First-principles data

crystal & space group & case & method & remark & result \\
\hline
trigonal ZrTi$_4$NbN$_6$ & P3m1, no. 156 & v$_{Ti}^{0}$ (site 3 of 4), 48-atom cell, from the pure elements & PBEsol & doubtful: the cells may differ in a second way, such as a distortion that only some of them made, so their differences needn't come from the stated change & energy of formation 3.90 eV \\
monoclinic Sr$_5$Au$_2$Sn$_5$ & C2/m, no. 12 & Sr$_{Sn}^{0}$ (8-fold site), 36-atom cell & rev-vdW-DF2 & doubtful: a label or description may not fit the structure that was computed & average DOS within approximately ±0.4 eV of the Fermi level 0.508 states/eV per atom \\
Ru$_4$Ir$_4$Co & - & (100)-oriented slab, about 8 Å thick (on the ordered crystal's own axes), with Pt for the outermost Ir & LDA & - & total magnetic moment per atom 0.10 μB per atom \\
orthorhombic ScZrZn$_3$ & Cmcm, no. 63 & - & SG4 & - & average DOS within approximately ±0.2 eV of the Fermi level 0.855 states/eV per atom \\
rhombohedral Sc$_4$Rh$_2$CoPd & R-3m, no. 166 & (10-10) face, 5.2 Å film & PET-OMat-S (machine-learned potential) & - & surface energy 1.47 J m-2 \\
monoclinic Sc$_8$C$_2$N$_3$ & C2/m, no. 12 & - & r2SCAN & - & cell parameter a 11.29 angstrom; cell length b 6.529 angstrom; length of lattice vector c 5.633 angstrom; density ρ 3.606 g cm⁻³; mean distance to the closest neighbouring atom 2.231 angstrom; interaxial angle β in the conventional cell 109.2 deg \\
orthorhombic SnGe$_2$Si$_7$ & Imm2, no. 44 & - & r2SCAN & - & cell parameter a 3.949 angstrom; cell length b 3.956 angstrom; length of lattice vector c 28.03 angstrom \\
tetragonal Cu$_2$CrSe$_4$ & I-42m, no. 121 & isolated sheet, 1 layer & HSE06 & - & valence band maximum below the vacuum level 5.39 eV \\
rhombohedral PtPd$_2$Ni$_4$ & R3m, no. 160 & - & r2SCAN+rVV10 & - & average DOS within approximately ±0.2 eV of the Fermi level 0.716 states/eV per atom; spin polarisation near the Fermi level -58.32 %; highest spin magnetic moment among all atomic sites 1.041 μ_B \\
trigonal Hf$_3$Rh$_2$In$_3$ & P31m, no. 157 & - & HSE06 & - & average DOS within approximately ±0.4 eV of the Fermi level 0.341 states/eV per atom \\
trigonal Sn$_4$S$_6$SeTe & P3m1, no. 156 & Ta$_{Sn}$ (site 4 of 4), 1 in 16 & LDA & - & average DOS within approximately ±0.4 eV of the Fermi level 0.195 states/eV per atom \\
orthorhombic Zr$_2$Ir$_2$SiGe & Pmn2$_1$, no. 31 & - & PBEsol & - & incompressibility 211 GPa \\
tetragonal Cs$_3$RbMg$_4$P$_4$ & I4mm, no. 107 & - & HSE12 & doubtful: it includes the strain energy of another functional's geometry & energy of mixing ΔE$_{mix}$ (reference states: CsMgP and RbMgP, both in space group P4/nmm) 2.631 meV per atom \\
monoclinic Zr$_2$NbTe$_6$ & C2/m, no. 12 & isolated sheet, 1 layer & r2SCAN & - & average DOS within approximately ±0.2 eV of the Fermi level 0.483 states/eV per atom \\
Zr2TiSn2Se10 & C2/m & neutral Ti-on-Zr antisite, 30-atom cell, from the pure elements & LDA & doubtful: it includes the strain energy of another functional's geometry & energy of formation 0.83 eV \\
rhombohedral Mn$_3$Co$_3$Si$_2$ & R3m, no. 160 & (11-20) face, 3.9 Å film & PBEsol+DMFT & - & largest persistent d-electron local moment in the paramagnet 3.911 μ_B; highest instantaneous on-site magnetic moment of the d electrons 3.997 μ_B \\